Computed values

Within HSE06, HgSnZnSe3 (P3m1, No. 156) is found to have a calculated Eg of 0.00 eV. Within r2SCAN, FePt2Ni (P2/m, No. 10) is found to have a N(E) within ~0.2 eV of EF of 0.662 states/eV per atom, a mean magnitude of the group velocity on the Fermi surface of 4.498 10⁵ m/s, an electron spin polarization in an energy window around EF of -51.14 % and a maximum local spin moment of 3.246 μB. Ca4Cd2As2BiSb (Cm, No. 8) was studied in PET-OMAD-S+D3(BJ) (machine-learned potential), where its bulk modulus B0 equals 46 GPa. Within PBEsol, a sheet of Sn3TeSeS4 (remark: doubtful) is found to have an E_vac − E_VBM of 6.00 eV. Within LDA, LiZrIrSi (F-43m) is found to have a directional harmonic mean hole mass ⟨1/mh*⟩⁻¹ of 0.653 mₑ, an arithmetic mean of the Voigt and Reuss shear moduli of 86.02 GPa, a Young's modulus E in the Hill approximation of 224.2 GPa, an elastic modulus C11 of 264.1 GPa and an elastic modulus C12 of 152.2 GPa. Within r2SCAN, FrCrF6 (R-3m, No. 166) (magnetic moments reversed on every other (10-10) plane) is found to have a maximum local spin moment of 1.140 μB and a ΔE vs. ferromagnetic start of 9.94 meV per Cr atom. chalcopyrite CdGeP2 (I-42d) was studied in SCAN0, where its calculated Eg (direct) equals 2.628 eV. In experiments on it, the band gap is 1.8 eV. Ru2BiO6 (P-31m, No. 162) was studied in LAK, where its R at 589 nm equals 15.38 %, its real part of the complex refractive index at 589 nm equals 2.038, its absorption index k at 589 nm equals 0.635, its real part of the complex refractive index at 193 nm equals 2.349 and its absorption index k at 193 nm equals 1.691.